Calculated properties

intermetallic AgZr<sub>2</sub> [I4/mmm] | PBE | enthalpy of formation: -0.12 eV atom⁻¹
Li7TaO6 [R3] | PBE (remark: doubtful: it includes the strain energy of another functional's geometry) | enthalpy of formation: -2.20 eV atom⁻¹
In<sub>4</sub>SbAs<sub>3</sub> [P-43m] | PET-OMat-S (machine-learned potential) | enthalpy of formation: -0.19 eV atom⁻¹
MgCdZn<sub>2</sub>S<sub>4</sub> (magnesium cadmium zinc sulfide) [P3m1] | PBE | enthalpy of formation: -0.89 eV atom⁻¹